When an O atom (bonded to 2 In and 2 Zn at 1.96 to 2.25 Å) in amorphous InGaZnO4 (defect-free, quenched sample 8) is calculated with LAK on r²SCAN geometries (remark: such values missed their lab check; a learned potential made the glass), the ¹⁷O quadrupolar coupling constant C_Q is 1.21 MHz.